First-principles data

- Hf transport along the (10-12)/[1-210] symmetric tilt grain boundary in hexagonal close-packed Ru: r²SCAN (remark: this method missed its lab check) segregation energy from its most stable site in bulk Ru (negative if bound) -0.87 eV
- Si interface diffusion at the Ru(0001) ∥ TiN(111) CSL interface (N termination), 16:13 supercell match, relative rotation 13.9°, with the strain (0.3% and 0.3%) applied to TiN: r²SCAN (remark: this method missed its lab check; an idealized interface) segregation energy from its most stable site in bulk Ru (negative if bound) -0.54 eV